Computed values

crystal, space group, system, theory, result
ZrWC2, P-6m2, "+2% biaxial strain in the (0001) plane, other dimensions held", PET-OMat-S (machine-learned potential), elastic strain energy 17.74 meV/atom; mean biaxial stress (tension positive) 11.50 GPa
SnGe6C, P3m1, +2% uniaxial strain along [0001], PET-MAD-S 1.6 (machine-learned potential), elastic strain energy 4.107 meV/atom; applied uniaxial stress (σ > 0 for tension) 3.030 GPa
La4BiSb3, Pm-3m, under uniaxial strain of -0.75% in the [001] direction, r2SCAN, elastic strain energy 0.813 meV/atom; applied uniaxial stress (σ > 0 for tension) -0.992 GPa
rock-salt silver(I) chloride, -, "(110)-plane biaxial strain: +3%, cell clamped out of plane", RPBE, elastic strain energy 8.397 meV/atom; mean biaxial stress (tension positive) 1.577 GPa
Ba3BPO3, P63/mmc, -1% biaxial strain in the (0001) plane, PBE, elastic strain energy 1.733 meV/atom; mean biaxial stress (tension positive) -1.214 GPa
aluminium nitride, -, "(0001) biaxial strain, ε = +1%", r2SCAN, elastic strain energy 3.100 meV/atom; mean biaxial stress (tension positive) 4.694 GPa
GeSi9, R3m, "(0001) biaxial strain, ε = +3%", SevenNet-0 (machine-learned potential), elastic strain energy 19.00 meV/atom; mean biaxial stress (tension positive) 4.692 GPa
Ge9Si, R3m, "under uniaxial strain of +2% in the [11-20] direction, other dimensions fixed", Tersoff (force field), elastic strain energy 4.316 meV/atom; applied uniaxial stress (σ > 0 for tension) 3.078 GPa